Calculations on wolframite-type MnMoO4 (space group P2/c, No. 13) with r2SCAN+U yield a mean electron mass of 2.80 m_e.

Calculations on triclinic Cs2HgO12Pu3 (space group P-1, No. 2) with r2SCAN+U yield an electrons per atom (filled shells, Pu 5f) of 4.8, a band centre from the valence band top (filled shells, Pu 5f) of -1.99 eV, an electrons per atom (filled shells, O 2p) of 4.5 and a band centre from the valence band top (filled shells, O 2p) of -2.40 eV.